Computed values

HSE06 hybrid DFT run on wurtzite GaN [P63mc], Ir_i center, charge 0, spin 1/2, about Cs symmetry, nucleus: Ir with 3 N at 1.99 to 2.44 Å and 5 Ga at 2.21 to 2.58 Å, part of the defect and with the most spin (remark: transition-metal guests' couplings missed their lab check; the orbital term is left out, and may be large; the isotropic part lacks core polarization; in a test radical the isotropic part was over 25% off the all-electron value) finished: anisotropic ¹⁹³Ir hyperfine constant b (A∥ = a + 2b) = -17.3 MHz
optB86b-vdW on r2SCAN geometries run on CuAl2 [I4/mcm], Ir migration by the vacancy mechanism, starting from Ir on Al's site and a vacancy of Al, whose lowest pair has Ir moved to Cu's site, rich limits set by the pure elements or spontaneous vacancies, ignoring other compounds (remark: the same calculation in r2SCAN missed its lab check; a lower, disordered structure isn't counted; diffusion in real samples may be far faster) finished: diffusion activation energy at the equilibrium vacancy concentration under Cu-rich conditions = 1.84 eV, diffusion activation energy at the equilibrium vacancy concentration under Al-rich conditions = 2.08 eV
RPBE on rescaled r2SCAN geometries run on NiSi2 [Fm-3m], interstitial F, most stable site, F next to 8 Si and 6 Ni, F taken from HF with release of H2 (remark: not checked against measurements) finished: solution energy E_sol excluding zero-point energy = 2.65 eV, solution energy with zero-point vibrational energy (ZPVE) evaluated at the r2SCAN level = 2.58 eV
r2SCAN meta-GGA run on ScAl [Pm-3m], Pd migration by the vacancy mechanism, on Al's site, paired with a vacancy of Al finished: Q_Bader(Pd), lowest-energy state = -2.08 e, μ(Pd) in the lowest-energy state = 0 μ_B, ΔV_rel (ground state) = -5.4 Å³, shortest Pd–Sc interatomic distance in the most stable configuration = 2.80 Å, shortest Pd–Al interatomic distance in the most stable configuration = 3.14 Å
PBE0-D3(BJ)/SMD//B3LYP-D4 with no outer waters run on aqueous conversion of [VO(C2H6O7P2)(H2O)3] (distorted octahedral, doublet, ligand bound by 2 phosphoryl O, protonated at alcohol O and phosphoryl O ×2) to [VO(C2H6O7P2)(H2O)2] (octahedral, doublet, ligand bound by 1 alcohol OH and 2 phosphoryl O, protonated at coordinated alcohol O and phosphoryl O ×2), balanced by liquid water; ligand, in any protonation state: 1-hydroxyethane-1,1-diphosphonate (remark: not checked against measurements) finished: standard Gibbs energy change (ΔG°, 25 °C) = -4.4 kJ mol⁻¹
r2SCAN meta-GGA run on surface obtained by adding 4.7 O atoms per nm² to bare W(110), recoil ejection of W from the surface, kick along the outward normal to W, 10 W-W and 2 W-O bonds to the surface, 1.15 Å below the highest atom, 0.85 nm² cell at 0 K finished: mean W-W bond length between it and the surface before the kick = 2.91 Å, pre-kick mean W-O bond length to the surface = 2.09 Å, pre-recoil Bader charge QB of the W that receives the kick = 0.52 e, mean Bader charge on the bonded O neighbors before the kick = -1.05 e, mean Bader charge on the bonded W neighbors before the kick = 0.21 e
r2SCAN meta-GGA run on amorphous In-Ga-Zn oxide (In:Ga:Zn = 2:1:1), O atom (bonded to 1 In and 2 Ga at 1.82 to 2.11 Å), defect-free, quenched sample 8 (remark: such values missed their lab check; a learned potential made the glass) finished: nuclear quadrupole coupling constant C_Q of ¹⁷O = 6.13 MHz, asymmetry parameter η of the electric field gradient tensor = 0.28
CCSD(T)//ωB97X-D3(BJ) run on gas-phase dissociative electron attachment e⁻ + Zr(iPr)Cl3 → Zr(iPr)Cl2⁻ (rearranged) + Cl (remark: not checked against measurements; a ground state's spin is unsure) finished: thermochemical threshold Eth(0 K) = 4.11 eV
PBE0-D3(BJ)/SMD//B3LYP-D4 with no outer waters run on aqueous equilibrium [Cu(CN)2(H2O)]⁻ + CN⁻ ⇌ [Cu(CN)3]²⁻ + H2O, ligand, in any protonation state: cyanide (remark: the same calculation in ωB97M-V/SMD missed its lab check; the method's mean absolute error on like measurements is 10.0 log units) finished: decadic logarithm of the complexation constant at 25 °C = 8.0
HSE06 hybrid DFT run on C [Fd-3m], Ge on C's site next to Mg on C's site, charge +1, spin 1/2, about Cs symmetry, nucleus: C with 3 C at 1.47 to 1.64 Å, 1 Mg at 1.83 Å and 1 Ge at 2.35 Å, 3.01 Å from the atom with the most spin, mean of 2 alike finished: smallest-magnitude principal component of the carbon-13 HFC tensor = 2.44 MHz, principal ¹³C hyperfine coupling constant of intermediate magnitude = 2.61 MHz, largest-magnitude principal value of the ¹³C hyperfine tensor = 22.6 MHz, core spin-polarisation contribution to the ¹³C Fermi contact term = -7.40 MHz
optB88-vdW//rev-vdW-DF2 run on splitting of surface-bound NH3 into surface-bound NH2 and H on the ruthenium (10-15) surface already carrying 1.8 cyclopentadienyl ligands per square nanometer, surface cell area 1.69 nm² (remark: the same calculation in rev-vdW-DF2 missed its lab check on clean surfaces' barriers; the clean surface's cell may differ in width) finished: transition-state destabilization relative to the clean surface, both energies referenced to the gas (positive = less stable) = 0.32 eV
LC-ωPBE-D3(BJ)/SMD//B3LYP-D4 run on H3O⁺-mediated acidic hydrolysis of the Si-H bond of SiH2(SiH3)-H in water (model of silicon), direct mechanism with no adduct intermediate, 3 additional explicit waters, etchant concentration 1 mol/L (remark: this method missed its lab check; probably too high, as the hydronium must stay beside the bond) finished: effective activation Gibbs energy at 25 °C (maximum rise above the lowest preceding minimum, reactants included) = 135.1 kJ mol⁻¹, decadic logarithm of the Eyring–Polanyi rate per bond in s⁻¹ at 25 °C with etchant at 1 mol dm⁻³ = -10.9
r2SCAN meta-GGA run on anatase TiO2 [I41/amd], Cr_Ti center, total magnetization (μB): 1 for q = +3, 2 for q = +2 (remark: the same atoms are lower as another defect; the spin is unsure; the host itself traps this carrier about as well; this method missed its lab check) finished: (+3/+2) defect level above the top of the valence band = 0.49 eV, (+3/+2) defect level below the bottom of the conduction band = 2.03 eV
HSE06 hybrid DFT run on hexagonal La2O3 [P-3m1], Hf on La's site next to Si on La's site, in its lowest form at each charge (remark: not checked against measurements) finished: ΔE^f (q = +2, EF = Ev, hydrostatic, ΔV/V0 = -1.5%) = -74 meV, ΔE^f (q = +2, EF = Ev, hydrostatic, ΔV/V0 = +1.5%) = 42 meV, E_form(ε_biax = -2%) − E_form(ε_biax = 0), (001) plane, q = +2, EF = EV = -804 meV, E_form(ε_biax = +2%) − E_form(ε_biax = 0), (001) plane, q = +2, EF = EV = 711 meV, strain-induced shift in formation energy for the lowest-energy defect orientation, uniaxial stress along [100], -1% strain, q = +2, EF = E_VBM = -12 meV, strain-induced shift in formation energy for the lowest-energy defect orientation, uniaxial stress along [100], +1% strain, q = +2, EF = E_VBM = 69 meV
LAK on r2SCAN geometries run on amorphous InGaO_x (In/Ga = 2/1), O atom (bonded to 3 In and 1 Ga; 3.25 Å from the defect) at an O vacancy (charge 0; the missing O was bonded to 2 In and 2 Ga; nearest metals In at 1.8 Å, Ga at 1.8 Å, In at 2.1 Å, Ga at 2.3 Å and Ga at 3.7 Å) (remark: such values missed their lab check; a learned potential made the glass) finished: nuclear quadrupole coupling constant C_Q of ¹⁷O = 2.41 MHz
rev-vdW-DF2 run on breakdown of SiCl(CH3)3 already adsorbed on copper (111) into SiCl(CH3)2* and CH3* (remark: not checked against measurements) finished: ΔrE for separately adsorbed species = 0.53 eV
rev-vdW-DF2 run on reaction Rh(C2H4)2(Cp)* + H* → Rh(C2H4)2* + CpH* on Rh(111) precovered with 12.7 H per nm², surface cell area 1.57 nm² (remark: this method missed its lab check on clean surfaces' barriers; the barrier may be too high, as the path starts above the reactants' lowest state; only an estimate, as no saddle converged; the clean surface's cell may differ in width; the clean surface's value is doubtful) finished: transition-state destabilization relative to the clean surface, both energies referenced to the gas (positive = less stable) = 1.58 eV
r2SCAN on r2SCAN+rVV10 geometries run on NH/TiN(111) (1 ML, bulk-continuation N sites), C atom (in C4H13N2Si; bonded to 3 H and N; one of 4 alike) of the adsorbed product of the step N-H* + SiH(NMe2)3 → N-SiH(NMe2)2* + HNMe2, 1.08 nm⁻² coverage (remark: an idealized termination; the product may have lower forms) finished: Bader atomic charge q(C) in the electronic ground state = 0.39 e, CLS_max − CLS_min for C 1s over like atoms (initial state) = 0.13 eV
r2SCAN+rVV10 run on freestanding (111)-oriented HfO2 thin film 2 cation layers thick, cut from the ferroelectric orthorhombic Pca2_1 phase, P ∥ c, 4 × (O → 2 F) per face, 45 Å² cell (remark: not checked against measurements; it may have no barrier to the lower form; only metastable) finished: ⟨d_bond⟩ in cation layer 1 from the P+ face = 2.095 Å, ⟨d_bond⟩ in cation layer 2 from the P+ face = 2.079 Å
HSE06 hybrid DFT run on 3C-SiC [F-43m], Cu on Si's site, 3C polytype, charge -1, spin 1, about C3v symmetry, nucleus: C with 3 Si at 1.82 Å and 1 Cu at 1.99 Å, 1.99 Å from the atom with the most spin finished: ¹³C isotropic hyperfine parameter a_iso = -2.76 MHz, dipolar part of the ¹³C hyperfine interaction, (A∥ − A_iso)/2 = -0.56 MHz, Voronoi atomic spin population ρ = 0.034 electrons, net p-electron spin within the atom's projector augmented-wave sphere = 0.018 electrons
G0W0@ωB97X-D3(BJ)//ωB97X-D3(BJ) run on gaseous MoSF3, name: trifluorosulfidomolybdenum (remark: not checked against measurements) finished: ionization energy of occupied level 7, counted from the highest, degenerate levels grouped = 15.6 eV, ionization energy of occupied level 8, counted from the highest, degenerate levels grouped = 16.0 eV, ionization energy of occupied level 9, counted from the highest, degenerate levels grouped = 16.6 eV, ionization energy of occupied level 10, counted from the highest, degenerate levels grouped = 16.9 eV, ionization energy of occupied level 11, counted from the highest, degenerate levels grouped = 17.3 eV, ionization energy of occupied level 12, counted from the highest, degenerate levels grouped = 21.5 eV
r2SCAN meta-GGA run on a-InGaZnO (In:Ga:Zn = 3:1:1), O atom (bonded to 3 In and 1 Zn; 3.52 Å from the defect) at interstitial H (charge -1; as a hydroxyl; nearest metals Zn at 2.4 Å, In at 2.6 Å, Ga at 2.6 Å, In at 2.7 Å and In at 2.9 Å) (remark: such values missed their lab check; a learned potential made the glass; metals trap two of the electrons, and in HSE06 such forms are almost never as stable as charge +1; includes a lasting rearrangement of the glass) finished: nuclear quadrupole coupling constant C_Q of ¹⁷O = 1.33 MHz, asymmetry parameter η of the electric field gradient tensor = 0.65
ωB97X-D3(BJ) run on pre-reaction complex of the gas-phase ligand exchange ZrCl4 + In(CH3)3 → Zr(CH3)Cl3 + In(CH3)2Cl, 2S+1 = 1 finished: In–Cl distance (bond formed in the reaction) = 2.60 Å, Mayer bond order of the In–Cl bond formed in the reaction = 0.41
r2SCAN+rVV10 run on freestanding (101)-oriented ZrO2 thin film 8 cation layers thick, cut from the ferroelectric orthorhombic Pca2_1 phase, polar axis: c, biaxial strain: +1.5%, adsorbates: none (remark: not checked against measurements; it may have no barrier to the lower form; only metastable; the k-mesh can miss a band edge) finished: depth of the conduction band minimum below the vacuum level of the positive polar face = 2.37 eV, depth of the conduction band minimum below the vacuum level of the negative polar face = 3.55 eV, calculated band gap Eg (counting any surface states) = 2.90 eV